Simulation summary

ordered GaP0.5As0.5(110) surface [C2/m], 7.6 Å thick
functional: PBE
average nearest-neighbor distance: 2.379 Å
vertical distance between the film's topmost and bottommost nuclei: 7.153 Å
shortest nearest-neighbor distance: 2.133 Å

GaAlNP [P3m1], (11-20) surface, 5.2 Å film
functional: r2SCAN
average nearest-neighbor distance: 1.981 Å
vertical distance between the film's topmost and bottommost nuclei: 4.316 Å
shortest nearest-neighbor distance: 1.796 Å

CoNi2Si6(100) surface [I4/mmm], 7.6 Å thick
functional: PBEsol
average nearest-neighbor distance: 2.301 Å
vertical distance between the film's topmost and bottommost nuclei: 5.790 Å
shortest nearest-neighbor distance: 2.256 Å

Ga2AlAs2Sb [Imm2], (010) surface, 6.2 Å film
functional: PBEsol
average nearest-neighbor distance: 2.491 Å
vertical distance between the film's topmost and bottommost nuclei: 4.857 Å
shortest nearest-neighbor distance: 2.449 Å